crystal  symmetry  functional  result
Cu3 F2 O6 Se2  #12  HSE06 hybrid DFT  sizes of the largest moments within atomic spheres (Cu) 0.78 μB
Al1 Cs2 F6  #225  HSE06 hybrid DFT  sizes of the largest moments within atomic spheres (F) 0.16 μB
Cr1 Mg2 O8 V3  #148  HSE06 hybrid DFT  sizes of the largest moments within atomic spheres (Cr) 2.45 μB; sizes of the largest moments within atomic spheres (V) 1.53 μB
CrTcO4Cl  P-1  HSE06 hybrid DFT  sizes of the largest moments within atomic spheres (Cr) 2.43 μB; sizes of the largest moments within atomic spheres (Tc) 0.40 μB; sizes of the largest moments within atomic spheres (O) 0.11 μB
Cr1 I6 Sc1  #162  HSE06 hybrid DFT  sizes of the largest moments within atomic spheres (Cr) 3.18 μB
C₅H₁₄N₂O₇Se₂V  #4  HSE06 hybrid DFT  sizes of the largest moments within atomic spheres (V) 0.69 μB
O6 Sc1 Ti2 V1  #1  HSE06 hybrid DFT  sizes of the largest moments within atomic spheres (V) 2.10 μB; sizes of the largest moments within atomic spheres (Ti) 0.65 μB
La3NbN4  Pmn21  HSE06 hybrid DFT  sizes of the largest moments within atomic spheres (La) 0.10 μB
Cl8 Cs3 Fe2  #12  HSE06 hybrid DFT  sizes of the largest moments within atomic spheres (Fe) 3.75 μB
Ba2Ti2O5  Pmmm  HSE06 hybrid DFT  sizes of the largest moments within atomic spheres (Ti) 0.15 μB
Ba3Pt2O9  R-3c  HSE06 hybrid DFT  sizes of the largest moments within atomic spheres (Pt) 0.46 μB; sizes of the largest moments within atomic spheres (O) 0.41 μB
LiCd2CrF8  Cmmm  HSE06 hybrid DFT  sizes of the largest moments within atomic spheres (Cr) 2.44 μB